Crystal & Space group & Method & Remark & Formation energy [eV per atom] & experiment \\
\hline
Mg2TiSiO6 & Cm & PBE & - & -2.73 & - \\
Cs2SBr3I3 & R3m & LAK & doubtful: it includes the strain energy of another functional's geometry & -0.97 & - \\
K2TiCl6 & Fm-3m & SevenNet-l3i5 (machine-learned potential) & - & -1.83 & formation enthalpy -1747 kJ/mol \\
tetragonal LaYAl₂O₆ & P4/mmm & PBE & - & -3.22 & - \\
monoclinic Ba₃Cu₂As₄ & C2/m & PBE & - & -0.72 & - \\
hexagonal Co₆ZrSiGe₅ & P6̄m2 & PET-OMat-S (machine-learned potential) & - & -0.38 & - \\
hexagonal Eu₂Co₁₂Si₇ & P6̄ & PBE+U & - & -0.43 & - \\
orthorhombic TiNb₅N₆ & Cmmm & WC & - & -1.51 & - \\
monoclinic NiFe & P2/m & SevenNet-l3i5 (machine-learned potential) & - & -0.07 & - \\
rhombohedral Ir₄PtNi₂Al & R3̄m & PET-OMat-S (machine-learned potential) & - & -0.06 & - \\
trigonal InGa₂P₂Sb & P3m1 & PET-OMAD-S (machine-learned potential) & - & -0.15 & - \\
PdNiGe & P4/nmm & SevenNet-l3i5 (machine-learned potential) & - & -0.47 & - \\
cubic Ge₃N₄ & I4̄3d & r²SCAN & doubtful: it includes the strain energy of another functional's geometry & -0.11 & Ge3N4 (phase not stated): formation enthalpy -65.3 kJ/mol (298 K) \\
tetragonal SnSrTi₂O₆ & P4/mmm & PBEsol & - & -2.75 & - \\
monoclinic Ga₃Al₅N₃As₅ & Cm & PBEsol & - & -0.37 & - \\
tetragonal LaAuAl₃ & I4mm & r²SCAN & - & -0.73 & - \\